DFT results

At the LDA level, a Zn<sub>Pd</sub> center in intermetallic Ca<sub>4</sub>PdAg in P4/mcc, no. 124 (substituted fraction x = 1/4) shows a density of states within about 0.4 eV of the Fermi level of 0.742 states/eV per atom. According to PBEsol, a C<sub>i</sub><sup>×</sup> center in Ti<sub>4</sub>GeC<sub>2</sub>P in P-6m2, no. 187 (supercell size: 32 atoms) has a density of states within about 0.4 eV of the Fermi level of 0.344 states/eV per atom. According to PBEsol, a Ta<sub>V</sub><sup>×</sup> center (5-fold site) in tantalum vanadium germanide Ta<sub>3</sub>V<sub>7</sub>Ge<sub>6</sub> in P-62m, no. 189 (supercell size: 32 atoms) has a density of states within about 0.4 eV of the Fermi level of 0.719 states/eV per atom. At the PBEsol level, URhGa5 in P4/mmm shows a density of states within about 0.4 eV of the Fermi level of 0.918 states/eV per atom. According to r2SCAN, Ta<sub>4</sub>Se<sub>3</sub>S<sub>3</sub> in Pm, no. 6 has a density of states within about 0.4 eV of the Fermi level of 0.397 states/eV per atom, a shear modulus (Hill average) of 50.49 GPa, a Young's modulus (Hill average) of 125.9 GPa, a Poisson's ratio (Hill average) of 0.247, a longitudinal speed of sound in a polycrystal of 4.043 km/s and a transverse speed of sound in a polycrystal of 2.345 km/s. According to HSE06, a Vac<sub>Pt</sub><sup>×</sup> center in intermetallic ZrPtGa in P6<sub>3</sub>/mmc, no. 194 (supercell size: 36 atoms) has a density of states within about 0.4 eV of the Fermi level of 0.467 states/eV per atom. According to HSE06, a Ge<sub>Bi</sub> center in lanthanum bismuth oxide La<sub>3</sub>BiO in R-3m, no. 166 (substituted fraction x = 1/7) has a density of states within about 0.4 eV of the Fermi level of 0.828 states/eV per atom. At the BEEF-vdW level, a Co<sub>Mn</sub> center in tetragonal MnN (substituted fraction x = 1/16) shows a density of states within about 0.4 eV of the Fermi level of 0.434 states/eV per atom, a spin polarisation near the Fermi level of 6.07 %, a net spin moment of the cell of 1.77 μB and a largest spin moment on one atom of 3.271 μB. At the r2SCAN level, a Sn<sub>Tl</sub> center in intermetallic Li<sub>3</sub>Tl in Fm-3m, no. 225 (substituted fraction x = 1/8) shows a density of states within about 0.4 eV of the Fermi level of 0.361 states/eV per atom. According to PBEsol, a La<sub>Ru</sub><sup>×</sup> center in intermetallic La<sub>2</sub>Ru<sub>2</sub>Zn in C2/m, no. 12 (supercell size: 30 atoms) has a density of states within about 0.4 eV of the Fermi level of 0.738 states/eV per atom. At the HSE06 level, a Cl<sub>O</sub> center (site 2 of 2) in 6H-FeBaO<sub>3</sub> (substituted fraction x = 1/18) (remark: doubtful: the cells may differ in a second way, such as a distortion that only some of them made, so their differences needn't come from the stated change) shows a density of states within about 0.4 eV of the Fermi level of 0.000 states/eV per atom, a net spin moment of the cell of 19 μB and a largest spin moment on one atom of 3.992 μB. At the WC level, the titanium niobium germanide TiNb<sub>2</sub>Ge<sub>2</sub> in P4/mbm, no. 127 shows a density of states within about 0.4 eV of the Fermi level of 0.431 states/eV per atom. According to HSE06, the nickel aluminum oxide Ni<sub>2</sub>AlO<sub>4</sub> in I4<sub>1</sub>/amd, no. 141 has a density of states within about 0.4 eV of the Fermi level of 0.237 states/eV per atom, a spin polarisation near the Fermi level of 100 % and a largest spin moment on one atom of 1.493 μB. At the PBEsol level, a Vac<sub>Co</sub><sup>×</sup> center in intermetallic Nb<sub>3</sub>Co in Pm-3n, no. 223 (supercell size: 32 atoms) shows a density of states within about 0.4 eV of the Fermi level of 1.102 states/eV per atom. According to r2SCAN+rVV10, a Vac<sub>Ni</sub><sup>×</sup> center (site 1 of 2) in nickel indium antimonide Ni<sub>6</sub>InSb in P-6m2, no. 187 (supercell size: 24 atoms) has a density of states within about 0.4 eV of the Fermi level of 0.865 states/eV per atom. According to HSE06, the manganese tin indium sulfide MnSnIn<sub>4</sub>S<sub>8</sub> in R3m, no. 160 (remark: not the ground state) has a density of states within about 0.4 eV of the Fermi level of 0.140 states/eV per atom, a spin polarisation near the Fermi level of -3.49 % and a largest spin moment on one atom of 3.931 μB. At the r2SCAN level, a Vac<sub>Hf</sub><sup>×</sup> center (site 3 of 3) in hafnium niobium aluminum carbide Hf<sub>3</sub>NbAl<sub>2</sub>C<sub>2</sub> in P3m1, no. 156 (supercell size: 32 atoms) shows a density of states within about 0.4 eV of the Fermi level of 0.469 states/eV per atom. At the optB88-vdW level, a Vac<sub>W</sub><sup>×</sup> center (site 3 of 3) in W<sub>3</sub>TaS<sub>5</sub>Se<sub>3</sub> in P3m1, no. 156 (supercell size: 36 atoms) shows a density of states within about 0.4 eV of the Fermi level of 0.365 states/eV per atom. At the HSE06 level, a Pt<sub>Cu</sub><sup>×</sup> center in intermetallic Pt<sub>2</sub>CuAl<sub>6</sub> in Immm, no. 71 (supercell size: 36 atoms) shows a density of states within about 0.4 eV of the Fermi level of 0.338 states/eV per atom. According to PBEsol, intermetallic MnFe<sub>2</sub>Co<sub>3</sub>Ni<sub>6</sub> in P2/m, no. 10 has a density of states within about 0.4 eV of the Fermi level of 1.042 states/eV per atom, a spin polarisation near the Fermi level of -11.42 % and a largest spin moment on one atom of 2.746 μB. According to LDA, a Hg<sub>Zn</sub> center in intermetallic Mg<sub>2</sub>LaZn<sub>3</sub> in P6/mmm, no. 191 (substituted fraction x = 1/18) has a density of states within about 0.4 eV of the Fermi level of 0.449 states/eV per atom. At the MS1 level, a Hf<sub>Sc</sub> center (6-fold site) in Sc<sub>8</sub>C<sub>3</sub>NS<sub>3</sub> in R-3m, no. 166 (substituted fraction x = 1/16) shows a density of states within about 0.4 eV of the Fermi level of 0.281 states/eV per atom. According to GAM, a Vac<sub>Al</sub><sup>×</sup> center (site 1 of 3) in intermetallic NbRu<sub>5</sub>NiAl<sub>5</sub> in I-4m2, no. 119 (supercell size: 24 atoms) has a density of states within about 0.4 eV of the Fermi level of 0.706 states/eV per atom. According to LDA, a Cu<sub>i</sub><sup>×</sup> center in tin silicide SnSi<sub>7</sub> in P2<sub>1</sub>/m, no. 11 (supercell size: 32 atoms) has a density of states within about 0.4 eV of the Fermi level of 0.155 states/eV per atom. According to SG4, intermetallic Ta<sub>5</sub>W<sub>4</sub>Mo in P4/mmm, no. 123 has a density of states within about 0.4 eV of the Fermi level of 0.760 states/eV per atom. At the SOGGA11 level, intermetallic PtNi<sub>5</sub>Al<sub>6</sub> in Pmmm, no. 47 shows a density of states within about 0.4 eV of the Fermi level of 0.442 states/eV per atom. At the r2SCAN+rVV10 level, a Ni<sub>Cu</sub><sup>×</sup> center (next to 8 Cu and 4 Ni) in intermetallic Co<sub>2</sub>Ni<sub>3</sub>Cu<sub>2</sub> in I4mm, no. 107 (supercell size: 35 atoms) shows a density of states within about 0.4 eV of the Fermi level of 0.827 states/eV per atom, a spin polarisation near the Fermi level of -63.93 %, a net spin moment of the cell of 28.9 μB and a largest spin moment on one atom of 1.987 μB. According to HSE06, a Gd<sub>Ti</sub> center (12-fold site) in titanium selenide Ti<sub>5</sub>Se<sub>4</sub> in I4/m, no. 87 (substituted fraction x = 1/15) has a density of states within about 0.4 eV of the Fermi level of 0.231 states/eV per atom, a spin polarisation near the Fermi level of 48.39 %, a net spin moment of the cell of 13.9 μB and a largest spin moment on one atom of 7.300 μB. According to PBEsol, intermetallic Co<sub>2</sub>PtNi<sub>2</sub>Al<sub>3</sub> in Cmmm, no. 65 has a density of states within about 0.4 eV of the Fermi level of 0.840 states/eV per atom. According to LDA, La8Sn5Te in I-4 has a density of states within about 0.4 eV of the Fermi level of 0.755 states/eV per atom. At the r2SCAN level, an In<sub>Al</sub><sup>×</sup> center in intermetallic HfZrInAl in P4mm, no. 99 (supercell size: 32 atoms) shows a density of states within about 0.4 eV of the Fermi level of 0.615 states/eV per atom. At the r2SCAN+rVV10 level, intermetallic Ti<sub>2</sub>MoCu in P4/mmm, no. 123 shows a density of states within about 0.4 eV of the Fermi level of 0.924 states/eV per atom.